Compound	Space group	Theory	Result
monoclinic ZrMnF6	No. 12	HSE06	max abs(m) in Mn atomic spheres 4.24 Bohr magnetons
rhombohedral NiCsP3O9	No. 146	r2SCAN+U	electron effective mass 27.00 m_e
perovskite RhNdO3	No. 62	r2SCAN	Nd 5d electron count per atom (filled states) 1.2; mean energy of the filled neodymium 5d states measured from the valence band edge -4.43 eV; Rh 4d electron count per atom (filled states) 7.3; mean energy of the filled rhodium 4d states measured from the valence band edge -2.76 eV; O 2p electron count per atom (filled states) 4.9; mean energy of the filled oxygen 2p states measured from the valence band edge -4.03 eV
BaSrMgSbAs	Cmc21	r2SCAN+rVV10	magnitude of CQ(As) 47.8 MHz; highest As NQR frequency 25.6 MHz
tetragonal NiCo2Si	No. 119	r2SCAN	Bader partial charge averaged over Co sites -0.02 e; Bader partial charge averaged over Ni sites -0.24 e; Bader partial charge averaged over Si sites 0.29 e
C13H13O5PW	P-1	r2SCAN+rVV10 shifted to the HSE06 gap	direct optical absorption onset E_onset at 1 μm⁻¹ 3.75 eV; calculated onset energy in excess of the band gap Eg 0.01 eV; direct optical absorption onset E_onset at 10 μm⁻¹ 3.81 eV; optical absorption coefficient for vertical transitions at a wavelength of 589 nm 0.00 per μm; maximum theoretical PV efficiency for a 0.5-micrometer-thick absorber (direct absorption only) 0.4 %
orthorhombic AlInAuCa	No. 38	r2SCAN	small-sphere absorption in water over the 400–700 nm range 12 μm²/μm³; small-sphere absorption in water over the 700–1350 nm range 5.9 μm²/μm³
monoclinic Pt2LaCa2	No. 11	r2SCAN	Vzz(La) 4.57 ×10²¹ V/m²; quadrupole asymmetry parameter for lanthanum 0.32; magnitude of CQ(La) 22.8 MHz; highest La NQR frequency 4.83 MHz